1. YNi2Si2 (space group I4/mmm): r2SCAN meta-GGA crystallographic density D<sub>x</sub> 5.89 g cm⁻³, ΔE vs. competing phases -60 meV/atom, atomization energy per atom 5.43 eV/atom, electronic DOS g(E<sub>F</sub>) 0.58 per eV per atom
2. AgHgAuS2 (space group C2/c): r2SCAN+rVV10 net magnetization 0.00 μB/atom
3. tetragonal H2 Na1 Pd1 (space group P4/mmm): DFT (PBEsol) ρ(300 K) 4.3 uOhm cm
4. Na2Sn2O3 (space group R32): r2SCAN meta-GGA crystallographic density D<sub>x</sub> 4.48 g cm⁻³, ΔE vs. competing phases 133 meV/atom, atomization energy per atom 3.97 eV/atom
5. hexagonal Ca1 Ni2 P2 Sr1 (space group P6<sub>3</sub>/mmc): r2SCAN meta-GGA line resistivity at 8 nm linewidth and 300 K (square cross-section, r2SCAN) 19.3 uOhm cm
6. trigonal Br6 Ge1 Pb2 (space group P-31m): rev-vdW-DF2 volume per atom 33.6 Å³ per atom
7. monoclinic Cl1 Hg2 P3 (space group C2/c): DD-r2SCANH with spin-orbit coupling calculated band gap 1.81 eV
8. tetragonal Ga4 Ti2 Zr1 (space group I4/mmm): r2SCAN meta-GGA calculated band gap 0.00 eV
9. K2Cd3Br8 (space group R-3m): HSE06 hybrid DFT calculated band gap 4.19 eV
10. trigonal S4 Sc3 Zr2 (space group P-3m1): r2SCAN meta-GGA calculated band gap 0.00 eV
11. rhombohedral Ca3 Li1 N1 (space group R3m): DFT (PBEsol) enthalpy of formation -0.46 eV/atom
12. Na2Sr2Ti4VSi2O16(PO4) (space group P1): r2SCAN meta-GGA enthalpy of formation -3.06 eV/atom